{"compound": "Ba3NBi", "space_group": "P63/mmc", "method": "PET-OMAD-S (machine-learned potential)", "formation energy [eV per atom]": -0.85}
{"compound": "BeSe", "space_group": "P63mc, no. 186", "system": "(0001) biaxial strain, ε_∥ = -3%", "method": "r²SCAN", "calculated widest gap near the Fermi level [eV]": 3.194, "calculated gap between filled and empty levels [eV]": 3.194, "experimental value": "unstrained BeSe (F-43m): band gap = 4.2 eV"}
{"compound": "BaZrO3", "space_group": "I4/mcm, no. 140", "system": "nitrogen on the oxygen site (site 2 of 2), dopant: N, 8.33%", "method": "GGA-PBEsol", "lattice constant a [Å]": 5.933, "lattice constant c [Å]": 8.398, "mean distance from the doped site to its 2 nearest neighbours [Å]": 2.143, "change in volume per atom [%]": 0.984}
{"compound": "ordered Zr1.5Ti0.5N", "space_group": "Amm2, no. 38", "method": "LDA", "density of states within about 0.2 eV of the Fermi level [states/eV per atom]": 0.532}
{"compound": "As2Se3", "space_group": "P21/c, no. 14", "system": "two-dimensional crystal, 1L", "method": "PBE+D3(BJ)", "electron affinity [eV]": 3.79}
{"compound": "TiNi2Al", "space_group": "Fm-3m", "system": "neutral Al-on-Ni antisite, 32-atom cell, from the pure elements", "method": "MACE-MPA-0 (machine-learned potential)", "formation energy [eV]": 0.96}
{"compound": "ordered CdS0.5Se0.5(110) slab", "space_group": "P4/mmm, no. 123", "system": "thickness t = 8.3 Å", "method": "LDA", "work function [eV]": 5.35}
{"compound": "Zr3Si3N8", "space_group": "R3, no. 146", "system": "neutral zirconium-site vacancy, 28 atoms per supercell", "method": "r²SCAN", "net spin moment of the cell [μB]": 4, "largest spin moment on one atom [μB]": 0.515}
{"compound": "LuInO3", "space_group": "R-3", "method": "r²SCAN", "lattice constant a [Å]": 5.589, "lattice constant c [Å]": 14.74, "density [g/cm³]": 8.442, "mean distance to the nearest neighbour [Å]": 2.152, "shortest distance between two atoms [Å]": 2.146, "experimental value": "LuInO3 (P63cm): density = 8.3 g/cm³"}
{"compound": "Li3Al2GaO6", "space_group": "C2/m, no. 12", "method": "HSE06@PBE", "calculated widest gap near the Fermi level [eV]": 7.160, "calculated gap between filled and empty levels [eV]": 7.160}
{"compound": "LuAlO3", "space_group": "R3c", "method": "SevenNet-0 (machine-learned potential)", "volume [Å³ per atom]": 10.3}
{"compound": "ordered In0.5Al0.5P(11-20) slab", "space_group": "R3m, no. 160", "system": "thickness t = 9.9 Å", "method": "PET-OMAD-S (machine-learned potential)", "surface energy [J/m²]": 0.79}